First-principles data

At the PBEsol ΔSCF on HSE06 geometries level, a Hf atom (bonded to 6 O at 2.01 to 2.72 Å and 1 F at 2.11 Å; bonded to the added F; 0.8 Å into the orthorhombic Hf0.5Zr0.5O2 from the interface) at an O vacancy with added F (charge -1; 0.7 Å into the orthorhombic Hf0.5Zr0.5O2 from the interface) in a stack of orthorhombic Hf0.5Zr0.5O2(100)/amorphous SiO2 stack (remark: atoms' shifts narrowly missed their lab check; one small model of the interface; the alloy is an ordered stand-in; the frozen core made Hf's shifts 21% too large in test molecules) shows a defect-induced shift in the Hf 4f binding energy of the same atom of -0.35 eV, a Hf 4f core-level shift in the initial-state approximation, with respect to the same atom in the absence of the defect of 0.27 eV and a screening part of the defect-induced Hf 4f core-level shift (same atom, with vs. without the defect) of -0.62 eV.
At the HSE06 ΔSCF level, a Hf atom (bonded to 5 O at 1.97 to 2.20 Å; 2.0 Å from the defect's centre; 1.8 Å into the monoclinic HfO2 from the interface) at an O vacancy (charge -2; 3.5 Å into the monoclinic HfO2 from the interface) in a stack of amorphous SiO2 with a monoclinic HfO2(001) overlayer (remark: atoms' shifts narrowly missed their lab check; one small model of the interface; the frozen core made Hf's shifts 21% too large in test molecules) shows a defect-induced shift in the Hf 4f binding energy of the same atom of -2.33 eV.
According to HSE06 ΔSCF on r²SCAN geometries, Os on Hf's site in monoclinic HfO2 [P21/c] (charge -2, atom: Hf with 7 O at 1.96 to 2.27 Å, 3.9 Å from the defect) (remark: such values missed their lab check, which had only other elements; the frozen core may make Hf's shifts 10 to 20% too large) has a ΔBE(Hf 4f) vs. defect-free bulk of -0.84 eV.
According to PBEsol ΔSCF on r²SCAN geometries, a Hf atom (bonded to 6 O at 2.02 to 2.19 Å; 2.0 Å from the defect's centre; 3.4 Å into the monoclinic HfO2(010) from the electrode's outer plane) at an O vacancy (4.1 Å into the monoclinic HfO2(010) from the electrode's outer plane) in a stack of monoclinic HfO2(010) between TiN(001) electrodes with 7.5 more O per nm² (remark: atoms' shifts narrowly missed their lab check; one small model of the interface; includes a wider rearrangement of the stack; atoms move off their sites; the defect has rebonded away from its first site; a lower structure may be missing; the shift's zero is unsure by a few tenths of an eV; the frozen core made Hf's shifts 21% too large in test molecules) has a hafnium 4f core-electron binding energy relative to its average between 3 and 5.5 Å from the metal in defect-free monoclinic HfO2(010) of 0.22 eV, a frozen-orbital (initial-state) contribution to the Hf 4f BE shift relative to the mean line of defect-free monoclinic HfO2(010) at 3–5.5 Å from the metal of 0.22 eV and a final-state binding-energy shift ΔE_final of Hf 4f w.r.t. the site average in pristine m-HfO2(010) at a distance of 3 to 5.5 Å from the metal of 0.00 eV.
According to PBEsol ΔSCF on HSE06 geometries, a Hf atom (bonded to 6 O at 1.95 to 2.49 Å; 0.8 Å into the amorphous SiO2 from the SiO2/HfO2 interface nearest the channel's lower face) in a stack of HfO2/SiO2/Si(001) (remark: atoms' shifts narrowly missed their lab check; one small model of the interface; a final state kept from drawing electrons into an empty level; the frozen core made Hf's shifts 21% too large in test molecules; includes this model's interface dipole) has a ΔBE(Hf 4f) vs. the amorphous HfO2 interior mean of 0.45 eV, an initial-state Hf 4f core-level shift with respect to the average line position inside the a-HfO2 of 0.22 eV and a final-state term of ΔEB(Hf 4f) relative to the mean line inside the a-HfO2 of 0.23 eV.
At the PBEsol ΔSCF on HSE06+D3(BJ) geometries level, a Hf atom (bonded to 5 O at 2.00 to 2.11 Å; 2.0 Å from the defect's centre; 6.2 Å into the amorphous HfO2 from the interface) at an O vacancy (charge 0; 6.4 Å into the amorphous HfO2 from the interface) in a stack of a-HfO2-coated WSe2 monolayer (remark: atoms' shifts narrowly missed their lab check; one small model of the interface; the frozen core made Hf's shifts 21% too large in test molecules) shows a defect-induced shift in the Hf 4f binding energy of the same atom of -0.36 eV, a Hf 4f core-level shift in the initial-state approximation, with respect to the same atom in the absence of the defect of -0.01 eV and a screening part of the defect-induced Hf 4f core-level shift (same atom, with vs. without the defect) of -0.35 eV.
According to HSE06 ΔSCF, a Hf atom (bonded to 5 O at 1.93 to 2.17 Å; 2.2 Å from the defect's centre; 0.8 Å into the amorphous SiO2 from the SiO2/Hf0.5Zr0.5O2 interface nearest the channel's lower face) at an O vacancy (charge 0; 0.8 Å into the amorphous SiO2 from the SiO2/Hf0.5Zr0.5O2 interface nearest the channel's lower face) in a stack of Hf0.5Zr0.5O2/SiO2 on Si(001) (remark: atoms' shifts narrowly missed their lab check; one small model of the interface; atoms move off their sites; a final state kept from drawing electrons into an empty level; the frozen core made Hf's shifts 21% too large in test molecules; includes this model's interface dipole) has a ΔBE(Hf 4f) vs. the interior mean of defect-free amorphous Hf0.5Zr0.5O2 of 0.22 eV.
According to r²SCAN ΔSCF, an Y-for-Zr substitution paired with a F-for-O substitution in ordered Hf0.5Zr0.5O2 [Pc, No. 7] (polar orthorhombic phase, Hf and Zr in alternate (001) planes, charge 0, on the O site with 2 Zr at 2.04 to 2.16 Å and 1 Hf at 2.13 Å, atom: Hf with 6 O at 2.03 to 2.25 Å and 1 F at 2.17 Å, 2.2 Å from the defect) (remark: such values missed their lab check, which had only other elements; the frozen core may make Hf's shifts 10 to 20% too large) has a ΔBE(Hf 4f) vs. defect-free bulk of 0.18 eV, an initial-state Hf 4f binding-energy shift with respect to the pristine crystal of 0.15 eV and a final-state contribution to the Hf 4f core-level shift relative to the perfect crystal of 0.03 eV.
According to PBEsol ΔSCF on HSE06+D3(BJ) geometries, a Hf atom (bonded to 5 O at 1.90 to 2.12 Å; 2.2 Å from the defect's centre; 5.2 Å into the amorphous HfO2 from the interface) at an O vacancy (charge +2; 3.2 Å into the amorphous HfO2 from the interface) in a stack of amorphous HfO2 on monolayer WS2 (remark: atoms' shifts narrowly missed their lab check; one small model of the interface; the frozen core made Hf's shifts 21% too large in test molecules) has a ΔBE(Hf 4f) vs. the interior mean of defect-free amorphous HfO2 of 0.61 eV, a Hf 4f initial-state shift with respect to the average binding energy in the interior of the amorphous HfO2 without the defect of 0.61 eV and a final-state relaxation component of the hafnium 4f photoemission shift from the average line inside the amorphous HfO2 before the defect is introduced of 0.00 eV.
According to HSE06 ΔSCF, a Hf atom (bonded to 7 O at 2.05 to 2.52 Å; 4.7 Å from the defect's centre; 0.7 Å into the amorphous HfO2 from the interface) at an O vacancy with added H (charge +3; 1.1 Å into the amorphous In3GaZn2O8 from the interface) in a stack of amorphous HfO2 on amorphous In3GaZn2O8 (remark: atoms' shifts narrowly missed their lab check; one small model of the interface; includes a wider rearrangement of the stack; atoms move off their sites; the passivant doesn't stay bonded at the defect; the frozen core made Hf's shifts 21% too large in test molecules) has a ΔBE(Hf 4f) vs. the interior mean of defect-free amorphous HfO2 of 0.82 eV.
At the r²SCAN ΔSCF on HSE06 geometries level, a Hf atom (bonded to 6 O at 2.07 to 2.32 Å; 2.1 Å from the defect's centre; 1.1 Å into the orthorhombic Hf0.5Zr0.5O2 from the interface) at an O vacancy (charge 0; at the interface) in a stack of orthorhombic Hf0.5Zr0.5O2(100)/amorphous Al2O3 stack (remark: atoms' shifts narrowly missed their lab check; one small model of the interface; the alloy is an ordered stand-in; the frozen core made Hf's shifts 21% too large in test molecules) shows a hafnium 4f binding-energy shift relative to the mean line inside defect-free orthorhombic Hf0.5Zr0.5O2 of -0.72 eV.